Calculated properties

Formula	Symmetry	System	Method	Remark	Result
AuCN	P6mm	-	MGGAC	-	mh* (harmonic average over directions) 1.584 mₑ; median energy of optical excitations 5.535 eV
CsGaSe3	Cc	-	GGA-PBEsol	-	mh* (harmonic average over directions) 1.278 mₑ
SnSi2O6	C222	at 5 GPa	SCAN	doubtful	mh* (harmonic average over directions) 1.687 mₑ
Mg2AgGaTe3Se	Cc	-	MS1	-	mh* (harmonic average over directions) 0.313 mₑ
In5GaAlN7	R3m	-1.5% uniaxial strain along [0001], other dimensions held	MS0	doubtful	mh* (harmonic average over directions) 0.642 mₑ
β-Ga2Se3	Cc	-1% uniaxial strain along [001]	GGA-PBEsol	-	mh* (harmonic average over directions) 0.273 mₑ; E(ε) − E(0) 0.620 meV per atom; uniaxial normal stress (compression negative) -0.699 GPa
Hf2ZrSnS8	P1	-	rev-vdW-DF2	doubtful: the gap is so narrow that the bands may be inverted	mh* (harmonic average over directions) 0.680 mₑ
Ge2SnSiO8	Pmmm	-	r²SCAN	-	mh* (harmonic average over directions) 1.480 mₑ
SnZn5Te6	P3m1	-	DFT-LDA	-	mh* (harmonic average over directions) 0.315 mₑ
YbOCl	R-3m	-2% uniaxial strain along [11-20]	rev-vdW-DF2	4f levels left out	mh* (harmonic average over directions) 1.801 mₑ; E(ε) − E(0) 2.966 meV per atom; uniaxial normal stress (compression negative) -2.521 GPa
CdTiSi2O7	C2	-	GGA-PBEsol	doubtful	mh* (harmonic average over directions) 2.716 mₑ
C6H22Br4N2Sn	P-1	-	r2SCAN+D3(BJ)	-	mh* (harmonic average over directions) 2.924 mₑ
NaLaCu2I6	R-3	-	GGA-PBEsol	doubtful	mh* (harmonic average over directions) 1.048 mₑ
In3Al4P4As3	R3m	at 6 GPa	GGA-PBEsol	-	mh* (harmonic average over directions) 0.243 mₑ
ScGe3O6H3	R3m	-	r²SCAN	doubtful	mh* (harmonic average over directions) 4.137 mₑ
MgAg2ZrSe4	I-4	-	r²SCAN	-	mh* (harmonic average over directions) 1.150 mₑ
In3ScO6	R-3	on the lattice of Y3ScO6	r²SCAN	-	mh* (harmonic average over directions) 2.253 mₑ; Hill-averaged shear modulus GH 53.18 GPa; aggregate Young's modulus Y (VRH) 137.1 GPa; elastic constant C11 190.2 GPa; elastic constant C12 79.57 GPa
MgMn2NbO6	P1	-	r2SCAN+rVV10	-	mh* (harmonic average over directions) 2.689 mₑ; max. atomic spin moment ms 4.187 μB
AlGeTe3	P-31m	-	r2SCAN+D3(BJ)	doubtful	mh* (harmonic average over directions) 0.319 mₑ
C6H10Cl4N4Sn	P-1	-	rVV10	-	mh* (harmonic average over directions) 1.357 mₑ; Hill-averaged shear modulus GH 3.91 GPa; aggregate Young's modulus Y (VRH) 10.58 GPa; polycrystalline Poisson's ratio ν (Hill average) 0.351
Mg4Sb2S	I4/mmm	-	r2SCAN+SOC	-	mh* (harmonic average over directions) 0.234 mₑ
C6H8As2	P21/c	-	TASK	-	mh* (harmonic average over directions) 0.472 mₑ
Sr2Bi2O2Se3	C2/m	-1.5% biaxial strain in the (001) plane	GGA-PBEsol	-	mh* (harmonic average over directions) 0.374 mₑ; E(ε) − E(0) 3.611 meV per atom; mean biaxial stress (tension positive) -1.553 GPa
YAgTeSe	P2/m	-	SCAN+rVV10	-	mh* (harmonic average over directions) 0.223 mₑ